Formula; Symmetry; System; Theory; Remark; Result
PtNi2Cu5; I4/mmm; (100) surface, 7.2 Å film; DFT-PBEsol; -; surface energy 2.12 J/m2
rhombohedral HfP2Y; No. 166; -; DFT-PBEsol; -; bulk modulus 121 GPa
cubic Ru2WZn; No. 225; neutral vacant W site, 32-atom host supercell; DFT (r2SCAN); -; "mean outward shift of the defect site's first shell of neighbours 0.013 Å; largest shift of a host atom 0.045 Å"
Cd3ZnSSe3; Pm; Au substituting for Cd (site 1 of 3), 1 in 12; r2SCAN+D4; -; substitution energy 2.44 eV
tetragonal silicon disulfide; No. 122; Cu-on-Si substitution, substitution level 1/8; DFT (r2SCAN); -; "lattice constant a 5.604 Å; lattice constant c 8.493 Å; mean distance from the doped site to its 4 nearest neighbours 2.213 Å; change in volume per atom -0.234 %"
UPt5; F-43m; Au substituting for Pt (6-fold site), 5% Au; PBEsol+SOC; doubtful; "density of states within about 0.4 eV of the Fermi level 1.233 states/eV per atom; net spin moment of the cell 1.651 μB; largest spin moment on one atom 0.531 μB; largest orbital moment on one atom, in size 0.794 μB"
triclinic Ge6SSe4Te; No. 1; neutral antisite Se on the Ge sublattice (site 6 of 6), 24-atom host supercell; DFT-PBEsol; -; computed gap between filled and empty levels 0.000 eV
triclinic H4MgNa2O8S2; No. 2; As-on-O substitution (site 4 of 4), substitution level 1/16; rev-vdW-DF2; -; "net spin moment of the cell 1 μB; largest spin moment on one atom 0.329 μB"
orthorhombic BaCaMnTe3; No. 63; neutral antisite Mn on the Te sublattice (6-fold site), 36-atom supercell, referenced to the pure elements; hybrid DFT (HSE06); not the ground state; formation energy 5.73 eV
monoclinic Br2ClCs4H; No. 10; Te-on-Cl substitution, substitution level 1/4; HSEsol; -; "computed widest gap near the Fermi level 3.295 eV; computed gap between filled and empty levels 0.783 eV; net spin moment of the cell 1 μB; largest spin moment on one atom 0.780 μB"
tetragonal As4BeSn2Zn(100) surface; No. 82; 14.3 Å slab; DFT (r2SCAN); -; electron affinity 3.89 eV
monoclinic HfS2Te2Zr; No. 8; 2D sheet, 1-layer slab; r2SCAN+D3(BJ); -; formation energy -1.37 eV/atom
monoclinic AlGa2Mg2S6Se2V; No. 8; -; DFT (r2SCAN); -; computed band gap 0.97 eV
Hg2SnSiAs4; I-4; -; HISS; -; computed smallest direct gap 0.234 eV
tetragonal In3Ti(100) surface; No. 139; 4.2 Å slab; DFT (LDA); doubtful; density of states within about 0.2 eV of the Fermi level 1.119 states/eV per atom
Zr5Sn3P; P63/mcm; -; r2SCAN+rVV10; -; density of states within about 0.4 eV of the Fermi level 0.480 states/eV per atom
CuNbPt; -; thin film exposing the (11-20) face, about 9 Å thick, with nickel in place of the outermost copper; DFT (LDA); -; work function 5.00 eV
tetragonal As2CdPb; No. 122; -; DFT (r2SCAN); -; "lattice constant a 6.219 Å; lattice constant c 12.40 Å"
NbW2Mo2S10; Cm; -; r2SCAN+D3(BJ); -; density of states within about 0.4 eV of the Fermi level 0.228 states/eV per atom
tetragonal AlIr2Zn; No. 123; -; OFR2; -; computed band gap 0.00 eV
hexagonal As2Hf4PSb; No. 187; -; vdW-DF3-opt1; -; density of states within about 0.2 eV of the Fermi level 0.254 states/eV per atom
orthorhombic Al3As4Ga3P2; No. 25; -; GFN1-xTB (tight binding); -; bulk modulus 64 GPa
hexagonal RbS4TlY2(11-20) surface; No. 187; 10.0 Å slab; GAM; -; electron affinity 2.00 eV
hexagonal NiSiTi; No. 189; neutral vacant Ti site, 27-atom supercell, referenced to the pure elements; hybrid DFT (HSE06); doubtful: it includes the strain energy of another functional's geometry; formation energy 3.17 eV